First-principles data

## VTa$_3$Sr$_4$O$_{12}$ (Im-3m)
r2SCAN+U results
λ$_{dip}$ (reflectance): 470 nm
dip reflectivity R$_{dip}$: 3 %

## GeNbS3 (Pnma)
r2SCAN+rVV10 results
CIE L*: 61
CIELAB a* (+ red, − green): 0.00
b*: 13
C*: 13